Computed values

PBEsol predicts that tetragonal Al6 Ir1 Ru1 Ti1 in P4mm, tetragonal has a bulk elastic modulus of 119 GPa.
PBEsol gives tetragonal O8 P1 V1 Y2 in I-4m2, tetragonal a bulk elastic modulus of 141 GPa.
PET-MAD-S 1.6 (machine-learned potential) predicts that tetragonal Ru1 Ti1 Zr2 in I4/mmm, tetragonal has a bulk elastic modulus of 107 GPa.
PBEsol predicts that trigonal Au2 Ga2 Sn1 in P-3m1, trigonal has a bulk elastic modulus of 79 GPa.